Simulation summary

At the rev-vdW-DF2 level, the dissociation of adsorbed SiH3CH3 into adsorbed SiH2CH3 and H on Co/Si-terminated CoSi(100) with 8.5 preadsorbed Cl atoms per nm² (slab cell with a surface area of 1.17 nm²) (remark: the surface itself rearranges) shows a Si-H bond length in the transition state (breaking bond) of 2.35 Å, a magnitude of the TS imaginary frequency with the slab atoms held fixed of 509 1/cm, a transition-state net Bader charge of the adsorbate of 0.05 e and a ZPE(TS) − ZPE(reactant state) of -0.03 eV.
At the rev-vdW-DF2 level, the reaction SiH3N(CH3)2* → SiH2N(CH3)2* + H* on Si-terminated CoSi2(111) precovered with 1.8 PF3 per nm² (slab cell with a surface area of 1.12 nm²) shows a Si-H bond length in the transition state (breaking bond) of 1.58 Å, a magnitude of the TS imaginary frequency with the slab atoms held fixed of 311 1/cm, a transition-state net Bader charge of the adsorbate of -0.20 e and a ZPE(TS) − ZPE(reactant state) of -0.06 eV.
According to rev-vdW-DF2, the reaction [CH3][N]1[SiH2]2[N]([CH3])[C]12[CH3]* → [CH3][N]1[SiH]2[N]([CH3])[C]12[CH3]* + H* on Ni/Si-terminated NiSi(010) (axes b < a < c) has a Si-H bond length in the transition state (breaking bond) of 2.07 Å, a magnitude of the TS imaginary frequency with the slab atoms held fixed of 401 1/cm, a transition-state net Bader charge of the adsorbate of -0.72 e and a ZPE(TS) − ZPE(reactant state) of -0.03 eV.
At the rev-vdW-DF2 level, the elementary step Si3H8* + I* → SiH3SiH2SiH2* + HI* on hexagonal MoSi2(10-11) with Si termination (remark: the surface itself rearranges; the barrier may be too low, as DFT didn't follow the whole path) shows a Si-H bond length in the transition state (breaking bond) of 2.24 Å, a H-I bond length in the transition state (forming bond) of 1.75 Å, a magnitude of the TS imaginary frequency with the slab atoms held fixed of 106 1/cm, a transition-state net Bader charge of the adsorbate of -0.13 e and a ZPE(TS) − ZPE(reactant state) of -0.07 eV.